Simulation summary

Within r2SCAN, an O atom (bonded to 2 In and 1 Ga at 1.88 to 2.21 Å) in amorphous indium gallium zinc oxide with an atomic ratio of In:Ga:Zn = 5:1:3 (sample 2, generated by quenching, no defect introduced) (remark: such values missed their lab check; a learned potential made the glass) is found to have a ¹⁷O quadrupole coupling C_Q (eQV_zz/h) of 4.18 MHz and an EFG asymmetry parameter η of 0.77. Within PBEsol, Ga-site C in zinc-blende gallium(III) arsenide [F-43m] (charge state q = 0, spin S = 1/2) (remark: from a small supercell, whose images affect the defect strongly) is found to have a minimum principal value of the onsite force-constant tensor Φii of the carbon atom of 8.6 eV/Å², a middle eigenvalue of the on-site force-constant matrix of C of 8.6 eV/Å² and an on-site spring constant k_max of carbon in the direction of greatest stiffness of 9.2 eV/Å². N-doped amorphous In-Ga-O (one N_O, In:Ga = 1:1) was studied in r2SCAN (remark: a learned potential made the glass; not checked against measurements, and a related check on crystals missed; a single hole may be bound too weakly), where its standard deviation over sites of the effective correlation energy U equals 0.56 eV. Within r2SCAN, Cu interstitial at the (111) CTB in BN (boron nitride) [F-43m] (twinned by rotation, not reflection, net charge +1) (remark: not checked against measurements) is found to have a minimum segregation energy over sites in the planar fault, for the side of the polar fault on which the defect has the lower energy, negative if bound to the fault of -0.622 eV. Within r2SCAN, the 4H polytype of SiC (P6₃mc) with bismuth substituted for 2.78% of its carbon atoms (1.3×10²¹ dopants per cm³) (periodic array of neutral dopants, site beside 4 Si (hexagonal), at the undoped r2SCAN lattice, a competing form, moved to the site beside 4 Si (quasi-cubic), site symmetry 3m) (remark: not checked against measurements) is found to have an E − E(preferred form, site symmetry 3m) of 0.07 eV, an average bond length around Bi of 2.342 Å, a min. NN distance of Bi of 2.340 Å, a largest distance from Bi to a nearest neighbor of 2.349 Å, a magnitude of the Bi off-centring from the lattice site of 0.07 Å and a mag. moment/dopant of 0.19 Bohr magnetons. Within HSE06, interstitial Ca in diamond-cubic Ge [Fd-3m] (in the lowest form on its migration path) (remark: the same calculation in r2SCAN missed its lab check) is found to have a principal value of the isotropic elastic dipole tensor, P, for q = +2 and EF = E_VBM (positive = expansive) of 13.3 eV. Within PBEsol, an anatase TiO2 supercell of 16 formula units with 1 Ti replaced by Sr and 2 H added interstitially (most stable configuration found, cell and ions fully relaxed, C2 symmetry, ideal anatase axes (a ≤ b), single-domain response at fixed strain, T = 0 K) (remark: the same calculation in r2SCAN+rVV10 missed its lab check) is found to have an average static dielectric constant of 40.2, a total (electronic + ionic) dielectric constant along a of 45.9, a static dielectric constant along b of 45.9 and a c-axis static dielectric constant of 28.7. The reaction Si-O + HCl → Si-Cl + H-O of one molecule with one Si-O bond in organosilica glass (SiCOH) with Si:CH3 = 3:2 (model composition Si27C18O45H54) (attack on Si bonded to 4 O, cleaving one typical 1.62 Å bond to O that bridges 2 Si at 145°) was studied in rev-vdW-DF2 on r2SCAN+rVV10 geometries (remark: barely checked against measurements; the glass is a bond-switching model; probably about 0.2 eV too low, to judge by coupled cluster on molecules), where its energy of the transition state with respect to the separated reactants (free molecule and glass) equals 1.21 eV and its E_act with respect to the molecule's most favorable state next to the bond equals 1.56 eV. The migration of a substitutional Mo impurity atom into a neighboring V_W in W (tungsten) [Im-3m] (jump vector (0.5, 0.5, 0.5) in fractional coordinates, jump length 2.74 Å) was studied in PBEsol + a wind-force scattering model (remark: the same calculation in r2SCAN missed its lab check; the calculated sign isn't robust; its sign is often wrong in transition metals), where its wind effective valence times resistivity, K, with the current parallel to the atomic jump (negative sign for a wind force along the electron flow) equals 23 μΩ-cm. An ordered alloy with Sc on 1 of 2 Ga sites in GaN [P63mc] (wurtzite structure, neutral GaScN2 cell of symmetry P3m1, Sc fills whole (0001) planes, in tension along [0001], other stresses relaxed) was studied in PBEsol, where its tensile stress (true) at 1% extension equals 1.25 GPa, its tensile stress (true) at 2.5% extension equals 3.44 GPa, its tensile stress (true) at 5% extension equals 7.60 GPa, its tensile stress (true) at 7.5% extension equals 12.2 GPa, its tensile stress (true) at 10% extension equals 16.8 GPa and its tensile stress (true) at 12.5% extension equals 21.1 GPa. The band of the wag of NH2 bonded to Si (mixed with the Si-N stretch of NH2 bonded to Si; 2 modes per cell) at the reacting site after the step N-H* + HfCl4 → N-HfCl3* + HCl on SiO2(101) (α-cristobalite, 4.9 NH2/nm²) (lateral cell size 1.6 nm²) was studied in PBEsol (remark: not checked against measurements; one of several forms of this termination; the product may have lower forms; less sure, as it couples to atoms that were held; rough, from few k-points), where its infrared band strength per cell, summed over the two in-plane axes equals 850 km/mol. An O atom (bonded to 5 Zn; to 4 Zn without the defect; 2.77 Å from the defect) at interstitial H (charge -1; as H on metal; nearest metals Zn at 1.6 Å, Zn at 2.0 Å, Zn at 2.5 Å, Zn at 2.7 Å and Zn at 3.1 Å) in amorphous indium gallium zinc oxide with an atomic ratio of In:Ga:Zn = 1:1:4 was studied in LAK on r2SCAN geometries (remark: such values missed their lab check; a learned potential made the glass; usually not the lowest form at this charge), where its ¹⁷O quadrupole coupling C_Q (eQV_zz/h) equals 3.42 MHz. Within r2SCAN, an In atom (neighbours O at 2.17, 2.20, 2.21, 2.28 and 2.32 Å; H at 1.79 Å; nearest metal Zn at 2.93 Å; 1.79 Å from the defect) at interstitial H (charge -1; as H on metal; nearest metals In at 1.8 Å, Zn at 2.0 Å, In at 2.8 Å, In at 2.9 Å and Ga at 2.9 Å) in amorphous In-Ga-Zn oxide (In:Ga:Zn = 2:1:1) (remark: such values missed their lab check, which had only other elements; a learned potential made the glass; usually not the lowest form at this charge) is found to have a ¹¹⁵In quadrupolar coupling constant C_Q of -243 MHz and an EFG asymmetry parameter η of 0.61. Within detailed balance with unit sticking on RPBE//rev-vdW-DF2, surface-bound MoOI2 on silicon-terminated Mo5Si3(110) (remark: the same calculation in rev-vdW-DF2 missed its lab check on binding energies) is found to have a log10 of the desorption rate constant in s⁻¹ at 200 °C of -10.2, a log10 of the desorption rate constant in s⁻¹ at 300 °C of -5.0 and a log10 of the desorption rate constant in s⁻¹ at 400 °C of -1.3. Within HSE06-D3(BJ)//r2SCAN+rVV10, the reaction Al* + 3 F* + 3 Hhfac(g) → Al vacancy + Al(hfac)3(g) + 3 HF(g) at a top Al atom (originally bonded to 5 F) on amorphous-state AlF3 (lateral cell area of 1.39 nm²) (remark: r2SCAN+rVV10 missed its lab check on which materials etch; one site of one small amorphous model) is found to have an overall reaction energy, normalised to the number of atoms removed of 2.47 eV. Within r2SCAN, an O atom (bonded to 1 In, 1 Ga and 1 Zn; 1.74 Å from the defect) at interstitial H (charge +1; as a hydroxyl; nearest metals Ga at 2.4 Å, In at 2.4 Å, In at 2.7 Å, Zn at 2.8 Å and Zn at 3.0 Å) in amorphous indium gallium zinc oxide with an atomic ratio of In:Ga:Zn = 2:1:2 (remark: not checked against measurements; a learned potential made the glass; without the cell's charged background, about 0.2 eV higher per unit of positive charge; with the core hole its sign may differ) is found to have an initial-state contribution to the O 1s binding energy shift from the average over O atoms in the defect-free film of -0.02 eV and an initial-state oxygen 1s core-electron binding energy minus that of the same atom without the defect of 0.47 eV.